Simulation summary

When the half-Heusler TiNiSb(110) surface (6.2 Å film) is calculated with HISS, the electron work function is 4.32 eV. We ran DFT-r2SCAN on the tetragonal NbNiAl2(110) surface (space group P4/mmm, No. 123) (4.0 Å film) and found that its electron work function is 4.40 eV. When the tetragonal MgHfPt2Sb2(110) surface (space group I-42d, No. 122) (11.1 Å film) is calculated with DFT-PBEsol, the electron work function is 4.24 eV. When a slab cut parallel to the (110) plane of ThSe (thorium monoselenide) (about 10 Å thick, with La for the outermost Th) is calculated with v2-sregTM, the electron work function is 1.86 eV. When the (010) surface of VIr5 (space group Cmmm) (11.4 Å film) is calculated with DFT-HSE06, the electron work function is 5.04 eV. When the hexagonal Nb2CSi(11-20) surface (space group P63/mmc, No. 194) (6.4 Å film) is calculated with rev-vdW-DF2, the electron work function is 4.22 eV. We ran DFT-HSE06 on the monoclinic Ca3Pd2Sn3(010) surface (space group C2/m, No. 12) (6.9 Å film) and found that its electron work function is 3.80 eV. We ran DFT-PBEsol on a (110) film of Mg3La4Sc (about 11 Å thick, with Y for the outermost La) and found that its electron work function is 3.31 eV. When the tetragonal Nb3Ru4Al(110) surface (space group P4/mmm, No. 123) (10.8 Å film) is calculated with HISS, the electron work function is 4.56 eV. We ran DFT-HSE06 on the hexagonal Y2Fe3Si(10-10) surface (space group P63/mmc, No. 194) (13.2 Å film) (remark: doubtful) and found that its electron work function is 2.79 eV. We ran DFT-r2SCAN on the orthorhombic Hf2PdSi2(100) surface (space group Immm, No. 71) (7.6 Å film) and found that its electron work function is 4.01 eV. We ran DFT-r2SCAN on the (110) surface of NbW3Mo2 (space group Imma) (6.1 Å film) and found that its electron work function is 3.92 eV. We ran DFT-r2SCAN on the orthorhombic FeCo5(010) surface (space group Cmmm, No. 65) (21.0 Å film) and found that its electron work function is 4.40 eV. When the (110) surface of Cs2Pt3Te4 (space group Fmmm) (6.0 Å film) is calculated with DFT-PBEsol, the electron work function is 3.25 eV. When the tetragonal AuSnSb2(110) surface (space group I-42d, No. 122) (4.5 Å film) is calculated with DFT-PBEsol, the electron work function is 4.74 eV. When the (111) surface of VPd3 (space group Pm-3m) (8.9 Å film) is calculated with DFT-r2SCAN, the electron work function is 4.61 eV.